## freestanding HfO2 membrane with (100) faces and 4 cation layers, derived from the polar oIII polymorph (Pca2_1), bulk P along [001], 2 surface oxygen per face per 25 Å² cell replaced, each by 2 fluorine atoms
r2SCAN+rVV10 results
remark: not checked against measurements
mean cation Bader charge in cation layer 1 (counted from the surface, mean of both faces): 2.74 e
mean cation Bader charge in cation layer 2 (counted from the surface, mean of both faces): 2.66 e

## free-standing (10-10) film of 2 cation layers cut from hexagonal (P-3m1) La2O3, indexing cell: 3.9 × 3.9 × 6.1 Å, adsorbates: none
r2SCAN+rVV10 results
remark: not checked against measurements; it may have no barrier to the lower form; only metastable
mean cation Bader charge in cation layer 1 (counted from the surface, mean of both faces): 2.06 e

## a free-standing (01-12) film of 10 cation layers cut from α (corundum, R-3c) Ga2O3, indexed on a 5.0 × 5.0 × 13.4 Å cell, bare
r2SCAN+rVV10 results
remark: not checked against measurements
mean cation Bader charge in cation layer 1 (counted from the surface, mean of both faces): 1.92 e
mean cation Bader charge in cation layer 2 (counted from the surface, mean of both faces): 1.96 e
mean cation Bader charge in cation layer 3 (counted from the surface, mean of both faces): 1.98 e
mean cation Bader charge in cation layer 4 (counted from the surface, mean of both faces): 1.98 e
mean cation Bader charge in cation layer 5 (counted from the surface, mean of both faces): 1.98 e

## a free-standing (0001) film of 4 cation layers cut from wurtzite (P63mc) GaN, 2×2 cell, with 3 × (F⁻ added on the positive face and H⁺ added on the negative face) per 35 Å² cell
r2SCAN+rVV10 results
remark: not checked against measurements
mean cation Bader charge in cation layer 1 (counted from the polarization's positive face): 1.76 e
mean cation Bader charge in cation layer 2 (counted from the polarization's positive face): 1.62 e
mean cation Bader charge in cation layer 3 (counted from the polarization's positive face): 1.62 e
mean cation Bader charge in cation layer 4 (counted from the polarization's positive face): 1.63 e

## freestanding Hf0.5Zr0.5O2 membrane with (101) faces and 8 cation layers, derived from the polar oIII polymorph (Pca2_1), polar along c, Hf and Zr ordered in alternate layers, positive face carrying 2 extra OH⁻ and negative face 2 extra H⁺ per 37 Å²
r2SCAN+rVV10 results
remark: not checked against measurements; it may have no barrier to the lower form; only metastable
mean cation Bader charge in cation layer 1 (counted from the polarization's positive face): 2.62 e
mean cation Bader charge in cation layer 2 (counted from the polarization's positive face): 2.66 e
mean cation Bader charge in cation layer 3 (counted from the polarization's positive face): 2.67 e
mean cation Bader charge in cation layer 4 (counted from the polarization's positive face): 2.67 e
mean cation Bader charge in cation layer 5 (counted from the polarization's positive face): 2.67 e
mean cation Bader charge in cation layer 6 (counted from the polarization's positive face): 2.66 e

## a free-standing (110) film of 6 cation layers cut from tetragonal (P42/nmc) ZrO2, indexed on a 3.6 × 3.6 × 5.2 Å cell, with 2 × (O replaced by 2 F) on each face per 26 Å² cell
r2SCAN+rVV10 results
remark: not checked against measurements; it may have no barrier to the lower form; only metastable
mean cation Bader charge in cation layer 1 (counted from the face with the higher vacuum level): 2.79 e
mean cation Bader charge in cation layer 2 (counted from the face with the higher vacuum level): 2.69 e
mean cation Bader charge in cation layer 3 (counted from the face with the higher vacuum level): 2.69 e
mean cation Bader charge in cation layer 4 (counted from the face with the higher vacuum level): 2.68 e
mean cation Bader charge in cation layer 5 (counted from the face with the higher vacuum level): 2.68 e
mean cation Bader charge in cation layer 6 (counted from the face with the higher vacuum level): 2.78 e

## isolated slab of 6 cation layers cleaved from bulk rutile SnO2 (P42/mnm) along the (100) plane, 2×1 in-plane cell, uptake of 2 HCl per face per 30 Å²
r2SCAN+rVV10 results
remark: not checked against measurements
mean cation Bader charge in cation layer 1 (counted from the surface, mean of both faces): 2.54 e
mean cation Bader charge in cation layer 2 (counted from the surface, mean of both faces): 2.60 e
mean cation Bader charge in cation layer 3 (counted from the surface, mean of both faces): 2.60 e

## unsupported (11-20) nanosheet of 10 cation layers taken from the wurtzite polymorph of ZnO (P6_3mc), 29 Å² surface cell, 3 H2O added to each of the top and bottom faces
r2SCAN+rVV10 results
remark: not checked against measurements
mean cation Bader charge in cation layer 1 (counted from the surface, mean of both faces): 1.30 e
mean cation Bader charge in cation layer 2 (counted from the surface, mean of both faces): 1.27 e
mean cation Bader charge in cation layer 3 (counted from the surface, mean of both faces): 1.27 e
mean cation Bader charge in cation layer 4 (counted from the surface, mean of both faces): 1.27 e
mean cation Bader charge in cation layer 5 (counted from the surface, mean of both faces): 1.27 e

## isolated slab of 4 cation layers cleaved from bulk rutile TiO2 (P42/mnm) along the (110) plane, 2×1 in-plane cell, uptake of 2 HF per face per 38 Å²
r2SCAN+rVV10 results
remark: not checked against measurements
mean cation Bader charge in cation layer 1 (counted from the surface, mean of both faces): 2.36 e
mean cation Bader charge in cation layer 2 (counted from the surface, mean of both faces): 2.36 e

## free-standing fluorite (Fm-3m) CeO2(111) slab with 8 cation layers, adsorbate-free
r2SCAN+rVV10 results
remark: not checked against measurements
mean cation Bader charge in cation layer 1 (counted from the surface, mean of both faces): 2.37 e
mean cation Bader charge in cation layer 2 (counted from the surface, mean of both faces): 2.39 e
mean cation Bader charge in cation layer 3 (counted from the surface, mean of both faces): 2.39 e
mean cation Bader charge in cation layer 4 (counted from the surface, mean of both faces): 2.39 e

## unsupported (10-10) nanosheet of 3 cation layers taken from the wurtzite polymorph of AlN (P6_3mc), adsorbate-free
r2SCAN+rVV10 results
remark: not checked against measurements; it may have no barrier to the lower form; only metastable
mean cation Bader charge in cation layer 1 (counted from the surface, mean of both faces): 2.38 e
mean cation Bader charge in cation layer 2 (counted from the surface, mean of both faces): 2.41 e